Computed values

TaMoMn₄Al₂ (P4/mmm), double counting: fixed, bands: pbesol, kelvin: 600 by PBEsol+DMFT at 600 K with a fixed double counting, paramagnetic → DMFT gap in the paramagnetic phase 0.0 eV, DMFT mass renormalization 2.34, DMFT Sommerfeld coefficient Cel/T per formula unit 69.0 mJ/(mol K²), max. long-lived local moment mz (DMFT, PM phase) 1.18 μ_B, largest instantaneous local magnetic moment along one axis from DMFT 2.31 μ_B